Formula  Symmetry  Theory  Result
monoclinic W2VAlO8  P2/c  r2SCAN+U  E_hull 38 meV per atom; ρ 7.63 g cm⁻³
monoclinic molybdenum pentafluoride  C2/m  r2SCAN+U+rVV10  single-crystal elastic constant C11 42.9 GPa; single-crystal elastic constant C12 14.2 GPa; single-crystal elastic constant C13 5.7 GPa; single-crystal elastic constant C22 42.4 GPa; single-crystal elastic constant C23 7.8 GPa; single-crystal elastic constant C33 30.8 GPa
BaSr2In2O6  I4/mmm  r2SCAN meta-GGA  n(O 2p) per atom summed over filled states 5.2; O 2p-band center vs. VBM (occupied states) -1.59 eV
tetragonal CuNiLaP2  I-4m2  r2SCAN meta-GGA  rigidity modulus 47.5 GPa; modulus of elasticity 124 GPa; Poisson's ratio (μ) 0.31; ρ 6.51 g cm⁻³; incompressibility K 104 GPa; universal anisotropy index A^U 1.0